one H atom on free-standing monolayer h-BN with a four-atom hole (one B and its three neighbours) by transition-state theory on HSE06-D3(BJ) on r2SCAN+rVV10 geometries (remark: not checked against measurements; bonds of the sheet break open; only between two bound sites, not for getting free; leaving the opening costs more; rough, by a factor of ten or more; no tunnelling) → common logarithm of the rate per second of passage over the barrier through the sheet, from where it lands, at 25 °C 8.7, common logarithm of the rate per second of passage over the barrier through the sheet, from where it lands, at 400 °C 11.2
one S atom on free-standing monolayer H-phase WSe2 with the closest cross-face pair of Se vacancies by transition-state theory on r2SCAN+rVV10 (remark: not checked against measurements; bonds of the sheet break open; only between two bound sites, not for getting free; assumes that the spin changes freely; leaving the opening costs more; rough, by a factor of ten or more; no tunnelling) → common logarithm of the rate per second of passage over the barrier through the sheet, from where it lands, at 25 °C -21.7, lg A for crossing the sheet from the landing state, 25 °C, A in s⁻¹ 12.7, common logarithm of the rate per second of passage over the barrier through the sheet, from where it lands, at 400 °C -2.5, lg A for crossing the sheet from the landing state, 400 °C, A in s⁻¹ 12.8
one N atom on free-standing monolayer H-phase WS2 with the closest cross-face pair of S vacancies by transition-state theory on rev-vdW-DF2 on r2SCAN+rVV10 geometries (remark: not checked against measurements; bonds of the sheet break open; only between two bound sites, not for getting free; leaving the opening costs more; rough, by a factor of ten or more; no tunnelling) → common logarithm of the rate per second of passage over the barrier through the sheet, from where it lands, at 25 °C 6.9, common logarithm of the rate per second of passage over the barrier through the sheet, from where it lands, at 400 °C 10.4